Simulation summary

## gaseous ZrOCl, name: chlorooxozirconium
ωB97M-V//ωB97X-D3(BJ) results
remark: not checked against measurements; spin-contaminated
adiabatic electron affinity: 1.56 eV
anion vertical detachment energy: 1.60 eV

## gaseous CoCp(CNMe), name: (cyclopentadienyl)(methyl isocyanide)cobalt
ωB97M-V//ωB97X-D3(BJ) results
remark: not checked against measurements; spin-contaminated
adiabatic electron affinity: 0.45 eV
anion vertical detachment energy: 0.94 eV

## gaseous GaMe2(OH), name: hydroxodimethylgallium
ωB97M-V//ωB97X-D3(BJ) results
remark: not checked against measurements; the ion is at best metastable
adiabatic electron affinity: -0.11 eV
anion vertical detachment energy: 0.75 eV

## gaseous Ir(N2), name: (dinitrogen)iridium
PBE0-D3(BJ)//ωB97X-D3(BJ) results
remark: not checked against measurements; includes a large, rough spin-orbit shift; a ground state's spin is unsure
adiabatic electron affinity: 1.16 eV
anion vertical detachment energy: 1.16 eV

## gaseous PMe2(NCO), name: (isocyanato)dimethylphosphine
PBE0-D3(BJ)//ωB97X-D3(BJ) results
remark: not checked against measurements; the ion is at best metastable; a dipole-bound anion wouldn't show in this basis
adiabatic electron affinity (the anion is in loosely held pieces): 0.00 eV

## gaseous TaH2Cl, name: chlorodihydridotantalum
ωB97M-V//ωB97X-D3(BJ) results
remark: not checked against measurements; a ground state's spin is unsure
adiabatic electron affinity: 1.03 eV
anion vertical detachment energy: 1.28 eV

## gaseous SF, name: sulfur monofluoride
PBE0-D3(BJ)//ωB97X-D3(BJ) results
remark: this method's mean absolute error is over its lab check's limit
adiabatic electron affinity: 2.13 eV

## gaseous Ga(vinyl), name: vinylgallium
B2GP-PLYP-D3(BJ)//ωB97X-D3(BJ) results
remark: not checked against measurements; more diffuse functions might bind the anion more; the ion is at best metastable
adiabatic electron affinity: 0.01 eV
anion vertical detachment energy: 0.03 eV

## gaseous Si(NHMe), name: (methylamido)silicon
CCSD(T)//ωB97X-D3(BJ) results
remark: not checked against measurements; a ground state's spin is unsure; the ion is at best metastable
adiabatic electron affinity: 0.05 eV
anion vertical detachment energy: 0.29 eV

## gaseous GaH(NH2)2, name: diamidohydridogallium
r²SCAN-D4//ωB97X-D3(BJ) results
remark: not checked against measurements; the ion is at best metastable
adiabatic electron affinity: -0.17 eV
anion vertical detachment energy: 0.57 eV

## gaseous ZnH(vinyl), name: hydrido(vinyl)zinc
PBE0-D3(BJ)//ωB97X-D3(BJ) results
remark: not checked against measurements; more diffuse functions might bind the anion more; the ion is at best metastable
adiabatic electron affinity: -0.30 eV
anion vertical detachment energy: 0.26 eV

## gaseous SiMe2(tBu), name: (tert-butyl)dimethylsilicon
CCSD(T)//ωB97X-D3(BJ) results
adiabatic electron affinity: 1.05 eV

## gaseous AlMe2(nPr), name: dimethyl(propyl)aluminium
CCSD(T)//ωB97X-D3(BJ) results
remark: not checked against measurements; the ion is at best metastable
adiabatic electron affinity: 0.04 eV
anion vertical detachment energy: 0.73 eV

## gaseous HfCl(OtBu), name: (tert-butoxo)chlorohafnium
ωB97M-V//ωB97X-D3(BJ) results
remark: not checked against measurements; the spin-orbit correction may lower a closed shell slightly too much
adiabatic electron affinity: 0.67 eV

## gaseous BCl(NCO), name: chloro(isocyanato)boron
ωB97M-V//ωB97X-D3(BJ) results
remark: not checked against measurements
adiabatic electron affinity: 1.34 eV

## gaseous CH3C(CH)OH
ωB97M-V//ωB97X-D3(BJ) results
remark: not checked against measurements
adiabatic electron affinity: 1.20 eV

## gaseous ZnEt(OtBu), name: (tert-butoxo)(ethyl)zinc
PBE0-D3(BJ)//ωB97X-D3(BJ) results
remark: not checked against measurements; the ion is at best metastable
adiabatic electron affinity: -0.08 eV
anion vertical detachment energy: 0.82 eV

## gaseous RuF, name: ruthenium monofluoride
ωB97M-V//ωB97X-D3(BJ) results
remark: not checked against measurements; unsure, as CCSD(T) disagrees; includes a large, rough spin-orbit shift
adiabatic electron affinity: 1.13 eV

## gaseous CF3CF=CHF, name: (Z)-1,2,3,3,3-pentafluoropropene
PBE0-D3(BJ)//ωB97X-D3(BJ) results
remark: this method's mean absolute error is over its lab check's limit; the ion is twisted about the double bond; the ion is at best metastable
adiabatic electron affinity: -0.01 eV

## gaseous RuCpMe, name: (cyclopentadienyl)(methyl)ruthenium
r²SCAN-D4//ωB97X-D3(BJ) results
remark: not checked against measurements; a ground state's spin is unsure
adiabatic electron affinity: 0.38 eV
anion vertical detachment energy: 0.64 eV

## gaseous (SiF3)2O, name: hexafluorodisiloxane
ωB97M-V//ωB97X-D3(BJ) results
remark: the ion is at best metastable
adiabatic electron affinity: -0.07 eV

## gaseous NbCl2, name: niobium dichloride
r²SCAN-D4//ωB97X-D3(BJ) results
remark: not checked against measurements; a ground state's spin is unsure
adiabatic electron affinity: 0.93 eV
anion vertical detachment energy: 0.97 eV

## gaseous Rh(acac)(cod), name: (acetylacetonato)(1,5-cyclooctadiene)rhodium
PBE0-D3(BJ)//ωB97X-D3(BJ) results
remark: not checked against measurements; the ion is at best metastable
adiabatic electron affinity: -0.08 eV
anion vertical detachment energy: 0.73 eV

## gaseous Mo(CO)5(PMe3), name: pentacarbonyl(trimethylphosphine)molybdenum
PBE0-D3(BJ)//ωB97X-D3(BJ) results
remark: not checked against measurements; more diffuse functions might bind the anion more; the ion is at best metastable; a dipole-bound anion wouldn't show in this basis
adiabatic electron affinity: 0.25 eV

## gaseous IrMeCl, name: chloro(methyl)iridium
PBE0-D3(BJ)//ωB97X-D3(BJ) results
remark: not checked against measurements; includes a large, rough spin-orbit shift; a ground state's spin is unsure
adiabatic electron affinity (the anion is rearranged): 2.29 eV

## gaseous C5HF6 (SMILES F[C]1C(F)=CC(F)(F)C1(F)F)
ωB97M-V//ωB97X-D3(BJ) results
remark: not checked against measurements
adiabatic electron affinity: 2.14 eV

## gaseous TeS, name: tellurium monosulfide
B2GP-PLYP-D3(BJ)//ωB97X-D3(BJ) results
adiabatic electron affinity: 1.93 eV

## gaseous n-C4F9, name: nonafluorobutyl radical
r²SCAN-D4//ωB97X-D3(BJ) results
remark: this method's mean absolute error is over its lab check's limit
adiabatic electron affinity: 1.85 eV

## gaseous dmae, name: 2-dimethylaminoethoxyl radical
B2GP-PLYP-D3(BJ)//ωB97X-D3(BJ) results
adiabatic electron affinity: 1.82 eV

## gaseous Mg(OtBu), name: (tert-butoxo)magnesium
ωB97M-V//ωB97X-D3(BJ) results
remark: not checked against measurements
adiabatic electron affinity: 1.32 eV

## gaseous HSCH2CH2SH, name: 1,2-ethanedithiol
CCSD(T)//ωB97X-D3(BJ) results
remark: not checked against measurements; the ion is at best metastable
adiabatic electron affinity (the anion is in loosely held pieces): -0.25 eV
anion vertical detachment energy (the anion is in loosely held pieces): 2.95 eV

## gaseous C8H9 (SMILES C[CH]c1ccccc1)
ωB97M-V//ωB97X-D3(BJ) results
remark: not checked against measurements
adiabatic electron affinity: 0.75 eV